compound	case	method	remark	result
SiHCl2I + HI → SiHClI2 + HCl (gas-phase protonolysis)	-	PW6B95-D3(BJ)//ωB97X-D3(BJ)	the same calculation in ωB97M-V missed its lab check on activation energies	activation enthalpy at 298 K (from separated reactants, singlet path) 152.2 kJ/mol
the gas-phase abstraction Rh(EtCp)(chd) + CH3 → Rh(cyclo[CH2CHCHCHCHCH])(EtCp) + CH4	chd: 1,3-cyclohexadiene	r2SCAN-D4//ωB97X-D3(BJ)	the same calculation in ωB97M-V missed its lab check on activation energies	activation enthalpy at 298 K (from separated reactants, doublet path) 11.4 kJ/mol
the gas-phase oxidative addition Cu(acac) + SiH2Cl2 → CuH(SiHCl2)(acac)	acac: acetylacetonate	ωB97M-V//ωB97X-D3(BJ)	this method missed its lab check on activation energies; a lower saddle may exist	activation enthalpy at 298 K (from separated reactants, triplet path) 224.6 kJ/mol
gas-phase oxidative addition Ir(EtCp)(CO) + CH3CH2I → Ir(C2H5)(EtCp)I(CO)	-	PBE0-D3(BJ)//ωB97X-D3(BJ)	the same calculation in ωB97M-V missed its lab check on activation energies; strong spin-orbit coupling is left out; backside and radical paths weren't searched	activation enthalpy at 298 K (from separated reactants, singlet path) -43.0 kJ/mol
Nb(NH2)F4 + NH3 → Nb(NH2)2F3 + HF (gas-phase protonolysis)	-	PW6B95-D3(BJ)//ωB97X-D3(BJ)	the same calculation in ωB97M-V missed its lab check on activation energies; the saddle lies below the separated products	activation enthalpy at 298 K (from separated reactants, singlet path) 57.4 kJ/mol
Ga(C2H5)3 + CH3 → Ga(C2H4)(C2H5)2 + CH4 (abstraction, gas phase)	-	PW6B95-D3(BJ)//ωB97X-D3(BJ)	the same calculation in ωB97M-V missed its lab check on activation energies	activation enthalpy at 298 K (from separated reactants, doublet path) 33.2 kJ/mol
oxidative addition Rh(CH2CHCH2)(CO)2(g) + HF(g) → RhH(CH2CHCH2)F(CO)2(g)	-	PW6B95-D3(BJ)//ωB97X-D3(BJ)	the same calculation in ωB97M-V missed its lab check on activation energies	activation enthalpy at 298 K (from separated reactants, singlet path) 157.2 kJ/mol
gas-phase ligand exchange PtH2(MeCp)(CH3) + SiH4 → PtH3(MeCp) + SiH3CH3	-	PBE0-D3(BJ)//ωB97X-D3(BJ)	not checked against measurements; a far lower saddle may exist	activation enthalpy at 298 K (from separated reactants, singlet path) 173.9 kJ/mol
the gas-phase ligand exchange GeH(CH3)3 + Al(CH3)3 → Ge(CH3)4 + AlH(CH3)2	-	PW6B95-D3(BJ)//ωB97X-D3(BJ)	not checked against measurements	activation enthalpy at 298 K (from separated reactants, singlet path) 87.8 kJ/mol
the gas-phase ligand exchange Ti(N(CH3)2)3Cp + AlCl3 → Ti(N(CH3)2)2CpCl + Al(N(CH3)2)Cl2	-	ωB97M-V//ωB97X-D3(BJ)	not checked against measurements; the saddle lies below the separated products	activation enthalpy at 298 K (from separated reactants, singlet path) -130.2 kJ/mol
Al(CH3)2Cl + CH3CH2OH → Al(CH3CH2O)(CH3)Cl + CH4 (gas-phase protonolysis)	-	CCSD(T)//ωB97X-D3(BJ)	the same calculation in ωB97M-V missed its lab check on activation energies	activation enthalpy at 298 K (from separated reactants, singlet path) -23.2 kJ/mol
SiHCl2F + HF → SiHClF2 + HCl (gas-phase protonolysis)	-	ωB97M-V//ωB97X-D3(BJ)	this method missed its lab check on activation energies	activation enthalpy at 298 K (from separated reactants, singlet path) 97.2 kJ/mol
gas-phase ligand exchange Cu(dmap)2 + Al(CH3)3 → Cu(dmap)(CH3) + Al(dmap)(CH3)2	dmap: 1-dimethylamino-2-propoxide	PW6B95-D3(BJ)//ωB97X-D3(BJ)	not checked against measurements; the saddle lies below the separated products	activation enthalpy at 298 K (from separated reactants, doublet path) -75.7 kJ/mol
Ga(CH3)3 + CF3 → Ga(CH2)(CH3)2 + CHF3 (abstraction, gas phase)	-	ωB97M-V//ωB97X-D3(BJ)	this method missed its lab check on activation energies	activation enthalpy at 298 K (from separated reactants, doublet path) 28.5 kJ/mol
PtClI(CO)2 + HI → PtI2(CO)2 + HCl (gas-phase protonolysis)	-	PBE0-D3(BJ)//ωB97X-D3(BJ)	the same calculation in ωB97M-V missed its lab check on activation energies	activation enthalpy at 298 K (from separated reactants, singlet path) 33.2 kJ/mol
the gas-phase protolysis Ta(CH3)3Cl2 + HBr → Ta(CH3)2BrCl2 + CH4	-	ωB97M-V//ωB97X-D3(BJ)	this method missed its lab check on activation energies	activation enthalpy at 298 K (from separated reactants, singlet path) 28.9 kJ/mol
SiH3Br + H2 → SiH4 + HBr (gas-phase protonolysis)	-	r2SCAN-D4//ωB97X-D3(BJ)	the same calculation in ωB97M-V missed its lab check on activation energies	activation enthalpy at 298 K (from separated reactants, singlet path) 206.9 kJ/mol
the gas-phase ligand exchange TaI5 + GeH4 → TaHI4 + GeH3I	-	ωB97M-V//ωB97X-D3(BJ)	not checked against measurements	activation enthalpy at 298 K (from separated reactants, singlet path) 69.9 kJ/mol
gas-phase abstraction Rh(EtCp)(cod) + OH → Rh(cyclo[C(CHCH3)CHCHCHCH])(cod) + H2O	cod: 1,5-cyclooctadiene	PBE0-D3(BJ)//ωB97X-D3(BJ)	the same calculation in ωB97M-V missed its lab check on activation energies	activation enthalpy at 298 K (from separated reactants, doublet path) -37.0 kJ/mol
gas-phase ligand exchange Rh(hfac)(CO)2 + SiH2Cl2 → RhCl(CO)2 + SiH2ClOC(CF3)(CHC(CF3)(O))	hfac: hexafluoroacetylacetonate	ωB97M-V//ωB97X-D3(BJ)	not checked against measurements; the saddle lies below the separated products; a lower saddle may exist	activation enthalpy at 298 K (from separated reactants, singlet path) 88.1 kJ/mol
the gas-phase protolysis GeH3OH + H2O → GeH2(OH)2 + H2	-	r2SCAN-D4//ωB97X-D3(BJ)	the same calculation in ωB97M-V missed its lab check on activation energies	activation enthalpy at 298 K (from separated reactants, singlet path) 139.9 kJ/mol
gas-phase protolysis TaH2Cp2Cl + HCl → TaHCp2Cl2 + H2	-	r2SCAN-D4//ωB97X-D3(BJ)	the same calculation in ωB97M-V missed its lab check on activation energies	activation enthalpy at 298 K (from separated reactants, singlet path) 44.2 kJ/mol
gas-phase reaction Ru(dmpd)2 + Si(OH)(NH2)3 → Ru(OSi(NH2)3)(dmpd) + Hdmpd	second reactant: a molecular model of a silanol on nitride; surface modeled: silicon nitride; Hdmpd: 2,4-dimethyl-1,3-pentadiene, dmpd: 2,4-dimethylpentadienyl	r2SCAN-D4//ωB97X-D3(BJ)	not checked against measurements; the saddle lies below the separated products	activation enthalpy at 298 K (from separated reactants, singlet path) 33.9 kJ/mol
oxidative addition CoCl2(g) + CH3CH2I(g) → Co(C2H5)Cl2I(g)	-	PW6B95-D3(BJ)//ωB97X-D3(BJ)	the same calculation in ωB97M-V missed its lab check on activation energies; backside and radical paths weren't searched	activation enthalpy at 298 K (from separated reactants, doublet path) 140.0 kJ/mol